Computed values

Ge_Si–C_i in Si (charge -1, spin 1/2, about Cs symmetry, nucleus: C with 3 Si at 1.76 to 1.80 Å, part of the defect, 1.76 Å from the atom with the most spin) was studied in r2SCAN on HSE06 geometries, where its local spin population from Voronoi analysis equals 0.017 electrons.
Within HSE06, P_Si–O_i in beta-N4Si3 (P6_3/m) (charge 0, spin 1/2, about Cs symmetry, nucleus: P with 1 O at 1.49 Å and 3 N at 1.66 to 1.69 Å, part of the defect, 3.0 Å from the atom with the most spin) is found to have a local spin population from Voronoi analysis of -0.001 electrons.
Va_C–H_i in 4H-CSi (4H polytype, charge 0, spin 1/2, on the quasi-cubic site of C, about Cs symmetry, nucleus: C with 4 Si at 1.88 to 1.91 Å, 4.82 Å from the atom with the most spin) was studied in r2SCAN on HSE06 geometries, where its local spin population from Voronoi analysis equals 0.041 electrons.
Within DD-PBE0 on HSE06 geometries, Va_Hf–Va_O in HfO2 (Pca2_1) (charge -3, spin 1/2, on the O site with 3 Hf at a mean 2.10 Å, about C1 symmetry, nucleus: Hf with 6 O at 2.02 to 2.24 Å, with the most spin) (remark: the electron may be partly the host's own) is found to have a local spin population from Voronoi analysis of 0.325 electrons.
Within r2SCAN on HSE06 geometries, N_O–F_i in α-quartz O2Si (charge +1, spin 1/2, about C1 symmetry, nucleus: Si with 3 O at 1.58 Å and 1 N at 1.84 Å, 1.84 Å from the atom with the most spin) is found to have a local spin population from Voronoi analysis of -0.008 electrons.